## cubic Ta4SiSe8 (F-43m, no. 216), (001) surface, 10.3 Å film
DFT (r2SCAN) results
ionization potential: 4.49 eV

## MgGeO3 ilmenite, (10-11) surface, 8.2 Å film
DFT (r2SCAN) results
ionization potential: 6.14 eV

## tetragonal CsKPdH4 (I-4m2, no. 119), (100) surface, 15.2 Å film
DFT (r2SCAN) results
ionization potential: 4.50 eV

## Mg2HgZnS4 (P3m1), (11-20) surface, 8.0 Å film
DFT-PBEsol results
ionization potential: 6.13 eV